Formula & Space group & Functional & Lattice constant a [Å] & Density [g/cm³] & Mean distance to the nearest neighbour [Å] & measured \\
\hline
HfCo2Ga & Fm-3m & DFT-PBEsol & 5.939 & 11.61 & 2.572 & a = 6.032 Å (298 K) \\